First-principles data

| Compound | Space group | Functional | Bulk modulus [GPa] |
|---|---|---|---|
| PbBi2O6 | P-31m | MACE-MPA-0 (machine-learned potential) | 66 |
| BaCa4Sr2 | P3m1 | DFT (PBEsol) | 14 |
| Hg3ZnS4 | Cm | DFT (PBEsol) | 64 |
| CsI2 | C2/m | PET-OMAD-S (machine-learned potential) | 8 |
| Pb4Sn4S2Te5Se | P2/m | PET-MAD-S 1.6 (machine-learned potential) | 43 |
| Cs3ReO4 | I-42m | DFT (PBEsol) | 29 |
| AlMn3Sc2 | R-3m | PET-OMat-S (machine-learned potential) | 113 |
| Hf3S2Se6Ta | P2/m | rVV10 | 38 |
| C7Hf3Ti4 | R-3m | PET-MAD-S 1.6 (machine-learned potential) | 227 |
| TiPd2Zn | I4/mmm | hybrid DFT (HSE06) | 168 |
| AgCuGa2TeSe3 | P1 | SevenNet-0 (machine-learned potential) | 49 |
| CdHg6S6Se | Imm2 | DFT (PBEsol) | 59 |
| Cd4S5Zn | R3m | Stillinger-Weber (force field) | 69 |
| SrRu2GeAs | I4mm | PET-OMAD-S (machine-learned potential) | 94 |
| GaHf3SiZr | C2 | PET-MAD-S 1.6 (machine-learned potential) | 109 |
| IrCoPtAl | P4mm | DFT (PBEsol) | 242 |
| In3Ni2Sn | Pn-3m | DFT (r2SCAN) | 94 |
| HfTiSi | P4/nmm | PET-OMat-S (machine-learned potential) | 133 |
| GeMn3Nb2 | P6_3/mmc | DFT (r2SCAN) | 133 |
| Ba3O7Ta2 | I4/mmm | SevenNet-0 (machine-learned potential) | 107 |
| Cu2P8SiSn3Zn2 | C2 | PET-MAD-S 1.6 (machine-learned potential) | 73 |
| Pd5V4 | I4/mmm | DFT (PBEsol) | 215 |
| Lu4SO7 | Cm | DFT (r2SCAN) | 133 |
| CrIr5 | Cmmm | DFT (PBEsol) | 362 |